Calculated properties

When Zn4Si4Bi6SbP (P1) is calculated with SG4, the volume is 27.9 Å³/atom.
When an Au-for-Ag substitution (site 3 of 3) in Cu2Ag5 (#139) (on 1 of 25 sublattice sites) is calculated with r2SCAN, the substitution energy E_sub is -0.23 eV.
When Sn6Cu3Co(001) surface (#14) (d_slab = 9.1 Å) is calculated with r2SCAN, the work function is 4.23 eV.
We ran r2SCAN on S substituting for O (6-fold site) in orthorhombic La2CoO4 (Cmce) (1 in 16) and found that its unit cell dimension a is 5.534 angstrom, its lattice parameter b is 12.88 angstrom, its length of lattice vector c is 5.617 angstrom, its average bond length at the dopant site (2 nearest neighbors) is 2.111 angstrom and its relative change in volume per atom is 4.772 %.
We ran LDA on NaHS (R3m) (remark: doubtful: it includes the strain energy of another functional's geometry) and found that its formation energy per atom is -0.78 eV per atom. Measurements on NaHS (II, R-3m) find a formation enthalpy of -56.5 kcal/mol.
We ran PBEsol on Al4CuNi2Pt (#99) (remark: without LO-TO splitting) and found that its ω_max(Γ) is 371 cm-1.
We ran r²SCAN+D3(BJ) on a Nb-for-Mo substitution (site 3 of 3) in ordered W0.25Mo0.75S0.5Te1.5 (#6) (on 1 of 6 sublattice sites) and found that its substitution energy E_sub is -0.98 eV.
We ran SOGGA on Cd substituting for Mg (next to 12 Mg) in Mg3Sc2Ru (P4/mmm) (1 in 27) and found that its density of electronic states g(E) within roughly 0.4 eV on either side of the Fermi level is 0.461 states/eV per atom.